DFT results

polar o-ZrO₂ co-doped on the cation sublattice with Zn (3.12%) and W (3.12%), fully relaxed, single Zr₃₀ZnWO₆₄ SQS; DFT-PBEsol (remark: not checked against measurements); ⟨ε∞⟩ 5.59
Re2 cluster on H-terminated Si(111) (one H per top Si atom), energetically lowest form found, including reactive binding to the surface; r2SCAN+rVV10 (remark: this method missed its lab check; it reacts with the surface, and a lower structure may well be missing); binding energy per atom relative to isolated adatoms (positive = bound) 0.24 eV; E_form per atom (vs. bulk metal) 3.29 eV; cohesive energy per atom of the adsorbed cluster, including its bonding to the surface, vs. free atoms (positive = bound) 4.67 eV
Sb-doped m-HfO₂ (P21/c), 18.8 cat% Sb, with 4.69% compensating O vacancies, fully relaxed, single Hf₂₆Sb₆O₆₁ SQS; DFT-PBEsol (remark: not checked against measurements); ⟨ε∞⟩ 5.32
ligand redistribution Nb(CH₃)₃Cl₂(g) + Al(CH₃)₃(g) → Nb(CH₃)₄Cl(g) + Al(CH₃)₂Cl(g); PW6B95-D3(BJ)//ωB97X-D3(BJ) (remark: not checked against measurements); ΔH of reaction at 298 K 17.8 kJ/mol
2H-WSe2 [P63/mmc], H on Se's site; G0W0 from r2SCAN + r2SCAN+rVV10 relaxation energies (remark: not converged with the cell's size; not checked against measurements); (+1/0) defect level above the top of the valence band 0.43 eV; (0/-1) defect level above the top of the valence band 1.04 eV
ligand redistribution InCl₃(g) + Al(C₂H₅)₃(g) → In(C₂H₅)Cl₂(g) + Al(C₂H₅)₂Cl(g); r2SCAN-D4//ωB97X-D3(BJ) (remark: not checked against measurements); ΔH of reaction at 298 K -82.0 kJ/mol
the reaction AlBrCl2* → AlBrCl* + Cl* on Al-terminated Al3Ti(110); harmonic transition-state theory on rev-vdW-DF2 (remark: this method missed its lab check on barriers); 200 °C forward rate constant, log10(k/s⁻¹) 10.5; 300 °C forward rate constant, log10(k/s⁻¹) 10.9; 400 °C forward rate constant, log10(k/s⁻¹) 11.2; 300 °C reverse rate constant per site at unit coverages, log10(k/s⁻¹) 11.9; common logarithm of the reaction probability per molecule striking the surface from the gas at 300 °C 0.0
bare monoclinic HfO2(-111), reaction Hf(CF3COO)3* + CF3COOH(g) → Hf(CF3COO)4* + H* (on O) at a top Hf atom (originally bonded to 6 O), 1.31 nm² cell; RPBE//r2SCAN+rVV10 (remark: not checked against measurements; a state may be metastable); reaction energy of the ligand's uptake 0.46 eV